{"formula": "monoclinic Pb2SnBrF5", "sg": "Cm", "xc": "r²SCAN+rVV10", "net magnetic moment μ [μ_B/atom]": 0.0}
{"formula": "cubic NaAg2Sn", "sg": "Fm-3m", "xc": "r2SCAN", "net magnetic moment μ [μ_B/atom]": 0.0}
{"formula": "orthorhombic RuBe", "sg": "Cmcm", "xc": "r2SCAN", "net magnetic moment μ [μ_B/atom]": 0.0}
{"formula": "tetragonal NaAg2PS4", "sg": "I-42m", "xc": "r2SCAN", "net magnetic moment μ [μ_B/atom]": 0.0}
{"formula": "rhombohedral SrThN2", "sg": "R-3m", "xc": "r2SCAN", "net magnetic moment μ [μ_B/atom]": 0.0}
{"formula": "MgGa2", "sg": "P63/mmc", "xc": "r2SCAN", "net magnetic moment μ [μ_B/atom]": 0.0}
{"formula": "triclinic TlTaBr5Cl3", "sg": "P1", "xc": "r2SCAN", "net magnetic moment μ [μ_B/atom]": 0.0}
{"formula": "hexagonal Ca2La3Ge3", "sg": "P63/mcm", "xc": "PBE", "net magnetic moment μ [μ_B/atom]": 0.1}